First-principles data

OH-covered amorphous SiO2 (4.1 nm⁻²), etch step (*O)3Si(OH) + HF(g) + H2O(g) → (*O)2SiF(OH) + *OH + H2O(g) (HF breaking the Si-O back bond, with H2O as the proton's relay), Si site with initial Si–O bond lengths of 1.60, 1.63, 1.64 and 1.64 Å, cell area 1.45 nm² by r²SCAN+rVV10 (remark: one patch of a glass that a learned potential made; one site of one small amorphous model; the surface is metastable, as it has a lower form) => ZPE(TS) − ZPE(adsorbed state) -0.02 eV, ZPE correction to the transition-state energy (vs. separated reactants) 0.19 eV, ZPE correction to the coadsorption energy of the two reactant molecules before reaction 0.21 eV, ΔZPE of reaction (separated reactants → separated products) 0.09 eV